DFT results

dolomite-type B₂O₆SnSr (R3̄)
functional: r2SCAN+rVV10
magnetic moment: 0.00 μ_B/atom

takedaite (tricalcium borate)
functional: DFT-r2SCAN
crystallographic density D_x: 3.13 g/cc
energy above the convex hull of competing phases: -52 meV per atom
E_coh: 6.37 eV per atom
measured: density 3.1 g/cm³ (takedaite, measured specific gravity)